First-principles data

| Compound | Case | Functional | Ir-C distance in the transition state (breaking bond) [Å] | Magnitude of the transition state's imaginary frequency (rigid slab) [cm-1] | Net Bader charge on the adsorbate in the transition state [e] | Zero-point correction to the forward barrier [eV] |
|---|---|---|---|---|---|---|
| reaction Ir(hfac)(CO)2* → Ir(hfac)(CO)* + CO* on Ir(211) precovered with 7.7 NH per nm² | 1.82 nm² cell, hfac: hexafluoroacetylacetonate | rev-vdW-DF2 | 2.31 | 28 | -0.54 | -0.03 |